First-principles data

Q: What does r2SCAN give for a Ga atom (with a share of the trapped electrons; neighbours O at 1.87, 1.89 and 2.01 Å; nearest metal Zn at 2.66 Å; 1.46 Å from the defect) at an O vacancy with one H 2.3 Å away (charge -1; as H on metal; the missing O was bonded to 1 Ga and 3 Zn; the metals nearest to the vacant site are Ga at 1.5 Å, Zn at 1.7 Å, Zn at 1.7 Å, Zn at 2.6 Å and In at 3.4 Å) in a-In–Ga–Zn–O with cation ratio In:Ga:Zn = 1:3:6 (remark: a learned potential made the glass; metals trap two of the electrons, and in HSE06 such forms are almost never as stable as charge +1)?
A: The gain ΔNs in sphere-integrated s-state occupation, referenced to the same atom in the defect-free system is 0.10.

Q: What does r2SCAN give for an In atom (with a share of the trapped electrons; neighbours O at 2.15, 2.26 and 2.31 Å; nearest metal Ga at 2.86 Å; 1.5 Å from the defect) at an O vacancy (charge 0; the missing O was bonded to 1 In and 2 Ga; nearest metals In at 1.5 Å, Ga at 1.9 Å, In at 3.2 Å, Ga at 3.2 Å and Ga at 3.4 Å) in amorphous In-Ga oxide (In:Ga = 2:1) (remark: a learned potential made the glass; includes a lasting rearrangement of the glass)?
A: The gain ΔNs in sphere-integrated s-state occupation, referenced to the same atom in the defect-free system is 0.18.

Q: What does r2SCAN give for an In atom (with a share of the trapped electrons; neighbours O at 2.05, 2.16, 2.40 and 2.50 Å; nearest metal In at 2.78 Å; 4.28 Å from the defect) at interstitial H (charge -1; as a hydroxyl; nearest metals Ga at 2.4 Å, Ga at 2.6 Å, In at 2.6 Å, Ga at 2.7 Å and In at 3.0 Å) in amorphous In-Ga oxide (In:Ga = 1:2) (remark: a learned potential made the glass; metals trap two of the electrons, and in HSE06 such forms are almost never as stable as charge +1)?
A: The gain ΔNs in sphere-integrated s-state occupation, referenced to the same atom in the defect-free system is 0.22.

Task: estimate the r2SCAN result for an In atom (with a share of the trapped electrons; neighbours O at 2.09, 2.23, 2.31 and 2.42 Å; nearest metal Zn at 2.79 Å; 1.69 Å from the defect) at an O vacancy with one H 2.7 Å away (charge -1; as H on metal; the missing O was bonded to 2 In and 1 Zn; the metals nearest to the vacant site are Zn at 1.7 Å, In at 1.7 Å, In at 2.3 Å, Zn at 3.2 Å and In at 3.3 Å) in low-density non-crystalline InGaZnO4 (mass density 5.53 g/cm³) (remark: a learned potential made the glass; metals trap two of the electrons, and in HSE06 such forms are almost never as stable as charge +1).
Answer: gain ΔNs in sphere-integrated s-state occupation, referenced to the same atom in the defect-free system 0.16

Task: estimate the r2SCAN result for a Zn atom (with a share of the trapped electrons; neighbours O at 1.95 and 1.95 Å; nearest metal In at 2.60 Å; 4.07 Å from the defect) at interstitial H (charge -1; as a hydroxyl; nearest metals Zn at 2.5 Å, Zn at 2.5 Å, Zn at 2.6 Å, Zn at 2.7 Å and In at 2.9 Å) in a-In-Zn-O (cation ratio In:Zn = 1:5) (remark: a learned potential made the glass; it may ionize in a larger cell; metals trap two of the electrons, and in HSE06 such forms are almost never as stable as charge +1; includes a lasting rearrangement of the glass).
Answer: gain ΔNs in sphere-integrated s-state occupation, referenced to the same atom in the defect-free system 0.15

Q: What does r2SCAN give for a Ga atom (with a share of the trapped electrons; neighbours O at 1.86, 1.87 and 1.89 Å; nearest metal Ga at 2.62 Å; 1.69 Å from the defect) at an O vacancy (charge 0; the missing O was bonded to 3 Ga and 1 Zn; nearest metals Ga at 1.6 Å, Ga at 1.7 Å, Ga at 2.1 Å, Zn at 2.4 Å and Ga at 3.1 Å) in amorphous Ga-Zn oxide (Ga:Zn = 1:2) (remark: a learned potential made the glass)?
A: The gain ΔNs in sphere-integrated s-state occupation, referenced to the same atom in the defect-free system is 0.06.

Task: estimate the r2SCAN result for a Ga atom (with a share of the trapped electrons; neighbours O at 1.87, 1.91 and 1.91 Å; nearest metal Ga at 2.52 Å; 2.47 Å from the defect) at interstitial H (charge -1; as a hydroxyl; nearest metals Zn at 2.3 Å, Ga at 2.5 Å, Ga at 3.1 Å, Zn at 3.4 Å and Ga at 3.4 Å) in a-Ga-Zn-O (cation ratio Ga:Zn = 2:1) (remark: a learned potential made the glass; metals trap two of the electrons).
Answer: gain ΔNs in sphere-integrated s-state occupation, referenced to the same atom in the defect-free system 0.06

Q: What does r2SCAN give for an In atom (with a share of the trapped electrons; neighbours O at 2.22, 2.23 and 2.26 Å; nearest metal Zn at 2.87 Å; 4.03 Å from the defect) at an O vacancy holding one H (charge -1; as H on metal; the missing O was bonded to 4 Zn; nearest metals Zn at 1.7 Å, Zn at 1.8 Å, Zn at 2.3 Å, Zn at 3.2 Å and Zn at 3.4 Å) in a-In-Zn-O (cation ratio In:Zn = 1:2) (remark: a learned potential made the glass; it may ionize in a larger cell; metals trap two of the electrons, and in HSE06 such forms are almost never as stable as charge +1; includes a lasting rearrangement of the glass)?
A: The gain ΔNs in sphere-integrated s-state occupation, referenced to the same atom in the defect-free system is 0.32.